When Cs2LuAgBr6 [Fm-3m] is calculated with HSE06, the calculated energy gap is 4.28 eV.
When AlSeSi [R-3m] is calculated with r2SCAN+rVV10, the density is 3.168 g/cm3, the average nearest-neighbor distance is 2.408 Å, the unit cell dimension a is 3.803 Å, the cell parameter along the c axis is 33.65 Å and the mean bond length between the Se site and its 3 nearest neighbours is 2.456 Å.
When GeIn2Te4 [R-3m] (fixed GeBi2Te4 cell) is calculated with HSE06, the calculated energy gap is 0.00 eV.
When chalcopyrite CuGaS2 [I-42d] is calculated with GW (G0W0 from HSE06), the calculated energy gap is 2.12 eV. Measurements on it find a band gap of 2.4 eV (chalcopyrite, direct).
We ran GGA-PBEsol on Ca2CdSe2Te4Zn3 [C2] (remark: without LO-TO splitting) and found that its ω_max(Γ) is 233 cm^-1.
When CoSe2Zr6 [P-62m] is calculated with HSE06, the calculated energy gap is 0.00 eV.
When K2RbS4W [I-42m] is calculated with MS-B86bl (remark: doubtful: the cell and its end members may not have kept one structure), the formation energy referenced to the I-43m phases of K3WS4 and Rb3WS4 is 0.783 meV atom⁻¹.
We ran GGA-PBEsol on Li2P2PbSr [P-3m1] and found that its Hill-averaged shear modulus GH is 33.29 GPa, its Hill Young's modulus EH is 81.71 GPa, its C11 is 104.7 GPa, its C12 is 20.36 GPa and its C13 is 37.65 GPa.